{"compound": "ordered GaP₀.₆₂₅Sb₀.₃₇₅", "space_group": "R3", "system": "Vac_Ga⁰ defect (next to 4 P), 32-atom supercell, referenced to the pure elements", "method": "LDA", "remark": "doubtful: it includes the strain energy of another functional's geometry", "formation energy E_f [eV]": 2.5}
{"compound": "Mg-Hf-Ni compound MgHfNi₄", "space_group": "F-43m", "system": "Hᵢ⁰ defect, 24-atom supercell, referenced to the pure elements", "method": "SevenNet-l3i5 (machine-learned potential)", "formation energy E_f [eV]": 0.2}
{"compound": "Sr₂Ir₃AgGe₄ (strontium iridium silver germanide)", "space_group": "C222", "system": "Vac_Ir⁰ defect (4-fold site), 30-atom supercell, referenced to the pure elements", "method": "r2SCAN", "formation energy E_f [eV]": 0.6}
{"compound": "Ti-Nb-Pd compound Ti₄Nb₃Pd", "space_group": "Pmmm", "system": "Ti_Nb⁰ defect (8-fold site), 32-atom supercell, referenced to the pure elements", "method": "PBEsol", "formation energy E_f [eV]": -0.1}
{"compound": "Mg2VIn3S8", "space_group": "R-3m", "system": "neutral Cu interstitial, 28-atom cell, from the pure elements", "method": "SevenNet-0 (machine-learned potential)", "formation energy E_f [eV]": 0.4}
{"compound": "BaCaMgTe₃ (barium calcium magnesium telluride)", "space_group": "Cmcm", "system": "Ca_Mg⁰ defect, 36-atom supercell, referenced to the pure elements", "method": "SevenNet-l3i5 (machine-learned potential)", "formation energy E_f [eV]": -0.7}
{"compound": "Sc-Co-In compound Sc₃CoIn₂", "space_group": "P4/mmm", "system": "Coᵢ⁰ defect, 24-atom supercell, referenced to the pure elements", "method": "HSE06", "remark": "doubtful: it includes the strain energy of another functional's geometry", "formation energy E_f [eV]": 2.0}
{"compound": "Mo-Ir-Rh compound MoIr₆Rh", "space_group": "P-6m2", "system": "Nᵢ⁰ defect, 24-atom supercell, referenced to the pure elements", "method": "MS-B86bl", "remark": "doubtful: it includes the strain energy of another functional's geometry", "formation energy E_f [eV]": 3.1}
{"compound": "Hf2Pd2Cu2InGa", "space_group": "P-4m2", "system": "neutral Hf-on-Cu antisite, 32-atom cell, from the pure elements", "method": "HSE06", "remark": "doubtful: it includes the strain energy of another functional's geometry", "formation energy E_f [eV]": 1.5}
{"compound": "CGe₇Si₅Sn₃", "space_group": "Cm", "system": "Vac_Si⁰ defect (site 3 of 5), 48-atom supercell, referenced to the pure elements", "method": "HSE06", "remark": "doubtful: it includes the strain energy of another functional's geometry", "formation energy E_f [eV]": 3.2}
{"compound": "TiCo4Al3", "space_group": "I4/mmm", "system": "neutral Co-on-Al antisite (site 2 of 2), 32-atom cell, from the pure elements", "method": "PBEsol", "formation energy E_f [eV]": 1.9}
{"compound": "Mg5Ni", "space_group": "P-62m", "system": "neutral Mg vacancy (next to 10 Mg and 2 Ni), 36-atom cell, Ni-rich", "method": "SCAN", "remark": "doubtful: it includes the strain energy of another functional's geometry", "formation energy E_f [eV]": 0.6}
{"compound": "Y₄ScSe₇ (yttrium scandium selenide)", "space_group": "Cm", "system": "Vac_Y⁰ defect (site 2 of 4), 36-atom supercell, referenced to the pure elements", "method": "vdW-DF2", "remark": "doubtful: it includes the strain energy of another functional's geometry", "formation energy E_f [eV]": 1.9}
{"compound": "Ce-Ni-Ga compound Ce₂NiGa₁₀", "space_group": "I4/mmm", "system": "Ni_Ga⁰ defect (site 1 of 4), 26-atom supercell, referenced to the pure elements", "method": "r2SCAN", "remark": "doubtful: the cells may be in different spin or electronic states, so their differences needn't come from the stated change", "formation energy E_f [eV]": -1.1}
{"compound": "HfNb₂V₃N₆ (hafnium niobium vanadium nitride)", "space_group": "P3m1", "system": "Hf_V⁰ defect (site 2 of 3), 48-atom supercell, referenced to the pure elements", "method": "SevenNet-l3i5 (machine-learned potential)", "formation energy E_f [eV]": -2.0}
{"compound": "C14 Laves phase GdOs₂", "system": "Vac_Os⁰ defect (site 2 of 2), 36-atom cell, Gd-rich growth conditions", "method": "PET-OMat-S (machine-learned potential)", "formation energy E_f [eV]": 1.2}